With GGA-PBEsol, we obtain for fcc Ag ((111) in-plane biaxial strain of +1.5%) an in-plane ρ0 × λ (⊥ c) of 8.522 10⁻¹⁶ Ω m², a bulk resistivity × MFP, c direction of 8.328 10⁻¹⁶ Ω m², a strain energy per atom of 4.197 meV per atom and an average in-plane stress (tensile positive) of 2.736 GPa.
Calculations on tetragonal Ta3Tl (P4/mmm, tetragonal) with r²SCAN yield a lowest q = 0 optical phonon frequency ν_opt (minus sign if imaginary) of 106.6 cm^-1.
With DFT-LDA, we obtain for trigonal Ga2Al2AsSb3 (P3m1, trigonal) ((11-20) in-plane biaxial strain of +2%) a volume per atom of 27.6 Å³/atom.
With HSE, we obtain for monoclinic Cd2Sn2NAs3 (C2, monoclinic) a volume per atom of 24.4 Å³/atom.